Computed values

## zinc monoantimonide (ZnSb) (P-1, triclinic)
r2SCAN results
density of electronic states g(E) within roughly 0.2 eV on either side of the Fermi level: 0.077 states/eV per atom

## GaAl₃N₃P (Cm, monoclinic), biaxially strained by +1.5% in the (010) plane
r2SCAN results
density of electronic states g(E) within roughly 0.2 eV on either side of the Fermi level: 0.044 states/eV per atom
total energy per atom referenced to zero strain: 5.421 meV/atom
mean in-plane stress σ_∥ (positive = tensile): 4.330 GPa